{"formula": "IrO2 (iridium oxide)", "sg": "P42/mnm, no. 136", "case": "I in an interstitial position (I_i), 1 bar I2 atmosphere, in the absence of compound formation", "xc": "r2SCAN", "remark": "not checked against measurements; the small cell strains the interstitial, raising its energy", "common logarithm of the equilibrium I-to-host atom ratio in solid solution at 100 °C": -122.1, "common logarithm of the equilibrium I-to-host atom ratio in solid solution at 400 °C": -70.0, "common logarithm of the equilibrium I-to-host atom ratio in solid solution at 800 °C": -45.8}
{"formula": "pristine Si0.5Ge0.5(100) with buckled dimers in a p(2×2) arrangement", "case": "surface Ge atom (bonded to 2 Ge and Si, and to O and Ru of the adsorbate; 2.7 Å below the adsorbate-free surface's top heavy atom) beside reacted RuO4 (split into ORu (on Ge and Si), 2 × O (on Ge and Si) and O (on Si)), coverage = 0.82/nm2", "xc": "r2SCAN+rVV10", "remark": "one random arrangement of the alloy; other products may be lower", "smallest bonded Ge–Ge distance [angstrom]": 2.48, "maximum Ge–Ge bond length [angstrom]": 2.66, "internuclear distance of the germanium-silicon bond [angstrom]": 2.66, "Ge–O(ads) bond length [angstrom]": 1.85, "Ge–Ru(ads) bond length [angstrom]": 2.51}
{"formula": "GaN (gallium nitride)", "case": "H-O pair (H_i–O_N), overall spin moment 0 μB when the defect charge is +2, 1 μB when it is +1, metastable arrangement when it is +2", "xc": "DD-r2SCAN", "remark": "one charge is never the lowest (negative U); the pair isn't bound at some charges", "(2+/+) double donor level above the valence band [eV]": 3.09, "(2+/+) double donor level below the conduction band [eV]": 0.60}
{"formula": "pristine bixbyite-type In2O3(111)", "case": "surface In atom (bonded to 5 O, and to F of the adsorbate; 1.0 Å below the adsorbate-free surface's top heavy atom; one of 2 alike) beside intact adsorbed MoF6, coverage = 0.56/nm2", "xc": "HSE06 ΔSCF on r2SCAN+rVV10 geometries", "remark": "its lab check passed, but had no case like this; partly dissociated, with a bond stretched by over 18%; its calibration, in a metal, may not carry over; at best metastable, as a reacted form is lower; a bond of the surface opens", "binding energy E_b of the indium 3d5/2 level with respect to the vacuum level of the surface without adsorbates (calibrated to one measured line) [eV]": 449.54}
{"formula": "otherwise clean Si(001)-(2×1) surface", "case": "reaction F* + H* → HF(g) (recombinative desorption) at facing atoms of two dimer rows (Si-F and Si-H), periodic surface cell, 2.36 nm²", "xc": "HSE06-D3(BJ)//r2SCAN+rVV10", "remark": "r2SCAN+rVV10 missed its lab check on barriers; a state with two lone dangling bonds may have a lower, spin-polarized form", "ΔE‡ [eV]": 2.98, "activation energy of the reverse reaction starting from the adsorbed products [eV]": 0.68}
{"formula": "amorphous In-Zn-O with In:Zn = 5:1", "case": "O atom (neighbours Zn at 2.11 Å (which has 5 O), Zn at 2.16 Å (4 O), In at 2.17 Å (5 O), In at 2.18 Å (3 O); 2.62 Å from the defect) at an O vacancy (charge 0; the missing O was bonded to 2 In and 1 Zn; nearest metals In at 1.2 Å, In at 2.1 Å, Zn at 2.2 Å, Zn at 3.1 Å and In at 3.4 Å)", "xc": "r2SCAN with a full core hole", "remark": "such values missed their lab check; a learned potential made the glass", "O K-edge XANES onset shift (same atom, with defect minus without) [eV]": -0.20, "O K-edge absorption centroid shift relative to the same atom without the defect [eV]": 0.09}
{"formula": "ZnO (zinc oxide)", "case": "S-N pair (S_O–N_O), charge 0, spin 1/2, about Cs symmetry, nucleus: S with 4 Zn at 2.25 to 2.29 Å, part of the defect, 3.15 Å from the atom with the most spin", "xc": "r2SCAN on HSE06 geometries", "C_Q(³³S) [MHz]": -6.65, "site spin magnetisation (Voronoi-cell integration) [electrons]": 0.113}
{"formula": "2H-WSe2 (P63/mmc) with O on 6.25% of the Se sites (2.0×10²¹ cm⁻³)", "case": "bulk layered crystal, periodic array of neutral dopants, at the undoped r2SCAN+rVV10 lattice, no spin-orbit coupling", "xc": "r2SCAN on r2SCAN+rVV10 geometries", "remark": "not checked against measurements", "ratio of doped to pristine conduction band velocity where E_F would lie with one electron per dopant, corrected for the array's zone folding": 0.81, "unfolded CB spectral weight at E_F assuming 1 e⁻ per dopant [%]": 72, "proportion of conduction-band wavefunction weight on O sites at E_F assuming one electron per dopant [%]": 2.0, "projected weight of the undoped conduction band on the atom to be replaced, at the level one electron per dopant would reach [%]": 2.3}